{"formula": "LiVMoO6", "sg": "Cm", "xc": "r²SCAN+U", "net magnetic moment μ [μB/atom]": 0.0}
{"formula": "trigonal Ag4Fe2Cr2O11", "sg": "P321", "xc": "r²SCAN+rVV10", "net magnetic moment μ [μB/atom]": 0.0}
{"formula": "monoclinic CrSO4·H2O", "sg": "C2/c", "xc": "PBE", "net magnetic moment μ [μB/atom]": 0.0}
{"formula": "monoclinic Na3MnThCl9", "sg": "C2/m", "xc": "r²SCAN+U+rVV10", "remark": "the magnetic order is undecided", "net magnetic moment μ [μB/atom]": 0.4}